ordered Sc0.5In0.25Al0.25N (R-3m), R-3m order with 20% unlike pairs / GGA-PBE / energy measured from that of the R-3m ordering with an unlike-pair fraction of 40% -11.38 meV atom⁻¹